| compound | space group | method | result |
|---|---|---|---|
| VPtSe2Te2 | P-6m2, No. 187 | r2SCAN+rVV10 | net magnetic moment μ 0.22 μB per atom |
| YbBiO<sub>2</sub> | R-3m | r2SCAN meta-GGA | formation enthalpy -2.17 eV per atom |